Calculated properties

According to HSE06 ΔSCF on r²SCAN geometries, a Ga atom (with a share of the trapped electrons; neighbours O at 1.87, 1.89 and 1.96 Å; nearest metal In at 2.71 Å; 1.67 Å from the defect) at an O vacancy (charge 0; the missing O was bonded to 1 In and 2 Ga; nearest metals Ga at 1.7 Å, In at 2.0 Å, Ga at 2.1 Å, Ga at 3.0 Å and Zn at 3.3 Å) in a-InGaZnO4 model prepared by cooling at 270 K/ps (remark: not checked against measurements; a learned potential made the glass) has a core-level Ga 2p binding-energy shift (relative to its element's mean in the defect-free film) of -0.88 eV.